Computed values

free-standing GeO2(110) thin film (rutile, P42/mnm, 4 cation layers), 2×1 supercell, 1 × (O adsorbed as peroxide) per 36 Å² cell on each surface; r2SCAN+rVV10 (remark: the same calculation in HSE06 missed its lab check; the k-mesh can miss a band edge); IP (bulk VBM, average of both sides) 8.67 eV
free-standing (101)-oriented anatase TiO2 film (I41/amd, 6 cation layers thick), 2×1 cell, bare faces, 2 scandium in place of titanium and 1 oxygen vacancy per 39 Å² cell, dopants in the first cation layer from the surface; one-shot HSE06 on r2SCAN+rVV10 orbitals and geometries (remark: not checked against measurements; the k-mesh can miss a band edge); vacuum level on the side nearer the dopants minus the valence band edge energy 7.72 eV; ionization energy I of the face farther from the dopants 8.37 eV